| Formula | System | Functional | Remark | Bader atomic charge q(Br) in the electronic ground state [e] | Bader charge on core-ionised Br, counting the hole's positive charge [e] | Screening electrons gained by the adsorbate with the core hole (Bader count, which overstates charge transfer) |
|---|---|---|---|---|---|---|
| bare β-Ga2O3(010) | Br atom (bonded to 2 Ga of the surface) of reacted HBr (split into Br (on Ga) and H (on O)), coverage 0.73 per nm² | r2SCAN on r2SCAN+rVV10 geometries | the surface is metastable, as it has a lower form; other products may be lower | -0.46 | 0.16 | 0.38 |
| hydroxylated m-HfO₂(-111) with terminal and bridging OH coverages of 2.3 and 2.3 nm⁻² | Br atom (in Br2HHfO; bonded to Hf) of the adsorbed product of the step O-HfBr3* + H2O → O-HfBr2(OH)* + HBr (earlier: HfBr4 binds at O-H and loses Br as HBr), adsorption density 0.76 nm⁻² | r2SCAN on r2SCAN+rVV10 geometries | the product may have lower forms | -0.64 | 0.12 | 0.22 |